Within HSE06, TlCuHfS3 (Cmcm) is found to have a calculated band gap of 1.75 eV. Within r²SCAN, Y2RhSi3 (P63/mmc) is found to have a shear elastic modulus of 75.6 GPa, a Young's modulus E of 185 GPa, a Poisson's ratio ν of 0.22, a crystallographic density Dx of 5.31 g/cc, a bulk modulus B of 106 GPa and a universal anisotropy index A^U of 0.32. C8H22N8NiO10 (P-1) was studied in r2SCAN+rVV10, where its electron DOS effective mass equals 10 m₀, its electron effective density of states (Nc) at 300 K equals 8.1e+20 cm^-3, its ΔE to next CB (same spin) equals 0.08 eV, its separation between Ec↑ and Ec↓ equals 0.76 eV, its hole density-of-states effective mass equals 19 m₀ and its effective DOS Nv (T = 300 K) equals 2.1e+21 cm^-3. anti-ThCr2Si2-type Ho2BiO2 was studied in r²SCAN, where its wavelength of the dip in R(λ) equals 500 nm and its reflectance at the dip equals 9 %. BaIn4 (P-1) was studied in r²SCAN, where its (ρλ)_max (worst transport axis) equals 48.9 ×10⁻¹⁶ Ω m². Within r2SCAN+rVV10, Sr5In2P6 (Pbam) is found to have a ⟨q_Bader⟩(Sr) of 1.43 e, a ⟨q_Bader⟩(In) of 0.69 e and a ⟨q_Bader⟩(P) of -1.42 e. LiSc3I8 (R-3m) was studied in r2SCAN+rVV10, where its ⟨q_Bader⟩(Li) equals 0.90 e, its ⟨q_Bader⟩(Sc) equals 1.62 e and its ⟨q_Bader⟩(I) equals -0.72 e. Within r2SCAN+U, CaMg14CrO16 (Pmmm) is found to have a net magnetic moment μ of 0.12 μB per atom. Within r²SCAN, Ba2Pd6InSb (R-3m) is found to have an interband contribution to ε2 at 3 eV of 8.0 and an interband contribution to ε2 at 5 eV of 4.5. Within r2SCAN+U, Mg2Ni3O8 (P63mc) is found to have an electron DOS effective mass of 3.4 m₀, an electron effective density of states (Nc) at 300 K of 1.6e+20 cm^-3, a ΔE to next CB of 0.02 eV, an effective mass (holes) of 3.7 m₀, a hole density-of-states effective mass of 5.6 m₀ and an effective DOS Nv (T = 300 K) of 3.3e+20 cm^-3. Within r²SCAN, La5Ge3P (P63/mcm) is found to have a volume of 29.3 Å³ per atom. Within r²SCAN, La2Pt3InSi4 (P-4m2) is found to have a C11 of 207 GPa, a C12 of 86.1 GPa, a C13 of 104 GPa, a C33 of 204 GPa, a C44 of 69.8 GPa and a C66 of 49.8 GPa. Sr6Se5 (C2/m) was studied in r2SCAN+rVV10 shifted to the HSE06 gap, where its refractive index at 589 nm at 33° to the c axis equals 1.94, its nb(589 nm) equals 2.22 and its refractive index at 589 nm for light polarized at 14° to a equals 2.29. CsTlTiF6 (P312) was studied in r²SCAN, where its 5p orbital population per Cs atom (occupied states) equals 6.0, its centre of gravity of the occupied Cs 5p states with respect to the top of the valence band equals -5.39 eV, its 6s orbital population per Tl atom (occupied states) equals 1.9, its centre of gravity of the occupied Tl 6s states with respect to the top of the valence band equals -1.48 eV, its 6p orbital population per Tl atom (occupied states) equals 0.3 and its centre of gravity of the occupied Tl 6p states with respect to the top of the valence band equals -2.87 eV. Within r²SCAN, WRu2Zn (P4/mmm) is found to have a total DOS at the Fermi energy calculated with SOC of 0.49 per eV per atom and an E_coh with spin-orbit coupling of 5.43 eV atom⁻¹. ScHfGaGe3 (Amm2) was studied in r²SCAN, where its formation energy per atom equals -0.54 eV atom⁻¹. Within r2SCAN+rVV10, K3Be2Cl8 (R-3m) is found to have a net magnetic moment μ of 0.08 μB per atom. Ti2TaPt9 (P4/mmm) was studied in r²SCAN, where its Ti–Pt nearest-neighbor distance equals 2.75 Å, its Pt–Pt nearest-neighbor distance equals 2.78 Å and its Ta–Pt nearest-neighbor distance equals 2.79 Å. Within HSE06, LiBiNiF6 (P42nm) is found to have a calculated band gap of 5.78 eV. Within r2SCAN+U+rVV10, Cs2NaWCl6 (Fm-3m) is found to have a formation energy relative to the convex hull of 0.0 meV per atom and a crystallographic density Dx of 4.09 g/cc. Within r2SCAN+U, MoSb4O12 (I4/mmm) is found to have a largest on-site spin moment (sphere-integrated) of 1.33 μB. Tl5PaS6 (C2/m) was studied in HSE06, where its calculated band gap equals 0.00 eV. Within r²SCAN, FrPtAtO6 (P312) is found to have an in-plane (ab) electron effective mass of 4.7 m₀ and an electron m* (∥ c) of 1.7 m₀. ordered Mn2In2Se2.5S2.5 (Cm) was studied in r2SCAN+rVV10, where its centre of gravity of the occupied Se 4p states with respect to the top of the valence band equals -3.49 eV, its 3p orbital population per S atom (occupied states) equals 5.0 and its centre of gravity of the occupied S 3p states with respect to the top of the valence band equals -3.26 eV. Sr2CoNbO6 (Fm-3m) was studied in r2SCAN+U, where its me* equals 0.62 m₀. K2SrU2O7 (I4/mmm) was studied in r2SCAN+U, where its in-plane (ab) electron effective mass equals 3.1 m₀. Within r²SCAN, GdIr2B2 (Fddd) is found to have an unscreened free-electron (Drude) plasma energy of 3.96 eV, a smallest principal value of unscreened ħω_p of 3.14 eV, a lowest volume plasmon energy Ep of 17.55 eV, a fraction of incident sunlight absorbed by an opaque specimen of 52 %, a fraction of daylight transmitted by a 10-nm-thick film of 35 % and a hyperbolic bandwidth of 0.00 eV. Within r2SCAN+rVV10, aluminum telluride (R3) is found to have an effective hole mass parallel to the ab plane of 1.1 m₀ and an effective hole mass along the crystallographic c axis of 6.6 m₀. Rb2BeHfSe4 (Fddd) was studied in r2SCAN+rVV10 shifted to the HSE06 gap, where its long-wavelength refractive index equals 2.10, its clamped-ion dielectric permittivity ε(∞) equals 4.40, its refractive index n (λ = 589 nm) equals 2.20, its long-wavelength birefringence equals 0.154, its double refraction for 589 nm light equals 0.192 and its reciprocal dispersive power equals 15. Within r²SCAN, BaPd2SnS4 (C2) is found to have an electric field gradient Vzz at Ba of 5.55 ×10²¹ V/m², a ηQ(Ba) of 0.20, a Ba quadrupolar coupling constant CQ (absolute value) of 31.6 MHz, a highest-frequency Ba NQR line of 15.9 MHz, an electric field gradient Vzz at Sn of 10.9 ×10²¹ V/m² and a ηQ(Sn) of 0.87. Within r²SCAN, Na3TmBi2S6 (C2/m) is found to have an electron DOS effective mass of 1.4 m₀, an electron effective density of states (Nc) at 300 K of 4.1e+19 cm^-3, a ΔE to next CB of 0.85 eV, an effective mass (holes) of 0.66 m₀, a hole density-of-states effective mass of 1.2 m₀ and an effective DOS Nv (T = 300 K) of 3.2e+19 cm^-3. Within r2SCAN+U, Co2ThPaO8 (I-4m2) is found to have a formation energy relative to the convex hull of 156 meV per atom, a crystallographic density Dx of 7.05 g/cc and an E_form (SOC) of -2.590 eV atom⁻¹.